Computed values

| Compound | Symmetry | Functional | Result |
|---|---|---|---|
| Sr₆La₃Cu₃Ti₃O₂₀ | Cm | r2SCAN | E_form -2.9 eV/atom |
| Y₂RuRh | P4/mmm | r2SCAN | Im ε_inter at ħω = 3 eV 9.1; Im ε_inter at ħω = 5 eV 10 |
| Ni3Rh4Si | I4/mmm | r2SCAN | Ni 3d PDOS at E_F (states/eV/Ni atom) 0.90; Rh 4d PDOS at E_F (states/eV/Rh atom) 0.85; Si 3p PDOS at E_F (states/eV/Si atom) 0.080 |
| Ca4Pt2AgAu | R-3m | r2SCAN | cell volume per atom 22 A^3/atom |